Simulation summary

1. junction between InAs and InP1−xSbx (x = 0.5) grown on InAs(001): HSE06 + SOC electron barrier from the first layer into the second 0.497 eV, hole barrier from the first layer into the second -0.319 eV, calculated first layer's gap 0.300 eV, calculated second layer's gap 0.478 eV
2. junction between NaTaO3 and YScO3 grown on SrTiO3(001): a dielectric-dependent hybrid + SOC (remark: this method failed a lab check: barrier for electrons) electron barrier from the first layer into the second 2.673 eV
3. In0.5625Ga0.4375As0.5P0.5/In0.9375Ga0.0625P on InP(001): HSE06 + SOC electron barrier from the first layer into the second 0.096 eV, hole barrier from the first layer into the second 0.270 eV, calculated first layer's gap 1.000 eV, calculated second layer's gap 1.365 eV
4. junction between GaAs1−xSbx (x = 0.5) and In0.3125Al0.6875As0.8125Sb0.1875 grown on InP(001): HSE06 + SOC electron barrier from the first layer into the second 0.273 eV, hole barrier from the first layer into the second 0.487 eV, calculated first layer's gap 0.741 eV, calculated second layer's gap 1.501 eV
5. In0.75Ga0.25As0.1875P0.8125/In0.875Ga0.125As on InP(001): HSE06 + SOC electron barrier from the first layer into the second -0.428 eV, hole barrier from the first layer into the second -0.395 eV, calculated first layer's gap 1.193 eV, calculated second layer's gap 0.369 eV
6. LaScO3/K0.5Ag0.5TaO3 on NdScO3(001): a dielectric-dependent hybrid + SOC (remark: this method failed a lab check: barrier for electrons) electron barrier from the first layer into the second -2.370 eV
7. junction between BiGaO3 and BaxSr1−xTiO3 (x = 0.5) grown on SrTiO3(001): a dielectric-dependent hybrid + SOC (remark: this method failed a lab check: barrier for electrons) electron barrier from the first layer into the second -0.415 eV
8. junction between Hg0.5625Mg0.4375S0.5Te0.5 and Hg0.4375Cd0.5625S0.375Se0.625 grown on CdSe(001): HSE06 + SOC electron barrier from the first layer into the second -0.525 eV, hole barrier from the first layer into the second 0.190 eV, calculated first layer's gap 1.107 eV, calculated second layer's gap 0.772 eV
9. junction between InAs1−xPx (x = 0.5) and InAs1−xPx (x = 0.6875) grown on InAs(001): HSE06 + SOC electron barrier from the first layer into the second 0.082 eV, hole barrier from the first layer into the second 0.036 eV, calculated first layer's gap 0.652 eV, calculated second layer's gap 0.770 eV
10. junction between SrZrO3 and YxBi1−xLuO3 (x = 0.5) grown on Ca0.5Pb0.5SnO3(001): a dielectric-dependent hybrid + SOC (remark: this method failed a lab check: barrier for electrons) electron barrier from the first layer into the second -0.138 eV
11. junction between Al0.375Ga0.625As0.875P0.125 and AlAs grown on GaAs(110): HSE06 + SOC electron barrier from the first layer into the second -0.238 eV, hole barrier from the first layer into the second 0.317 eV, calculated first layer's gap 1.890 eV, calculated second layer's gap 1.969 eV
12. junction between Ge and Si1−xGex (x = 0.0625) grown on Ge(001): HSE06 + SOC electron barrier from the first layer into the second -0.726 eV, hole barrier from the first layer into the second 0.479 eV, calculated first layer's gap 0.716 eV, calculated second layer's gap 0.468 eV
13. junction between InxAl1−xP (x = 0.625) and AlP1−xSbx (x = 0.375) grown on GaAs(001): HSE06 + SOC electron barrier from the first layer into the second -0.242 eV, hole barrier from the first layer into the second -0.645 eV, calculated first layer's gap 2.185 eV, calculated second layer's gap 1.298 eV
14. junction between InxGa1−xP (x = 0.5) and In0.375Ga0.625As0.3125P0.6875 grown on GaAs(001): HSE06 + SOC electron barrier from the first layer into the second -0.127 eV, hole barrier from the first layer into the second -0.202 eV, calculated first layer's gap 1.940 eV, calculated second layer's gap 1.611 eV
15. junction between β-Al1.5In0.25Ga0.25O3 and β-AlxIn1−xGaO3 (x = 0.5) grown on β-Ga2O3(010): a dielectric-dependent hybrid + SOC electron barrier from the first layer into the second -1.083 eV, calculated first layer's gap 6.176 eV, calculated second layer's gap 4.691 eV
16. GaAs0.375P0.25Sb0.375/Ge on Ge(110): HSE06 + SOC (remark: this method failed a lab check: barrier for electrons) electron barrier from the first layer into the second -0.183 eV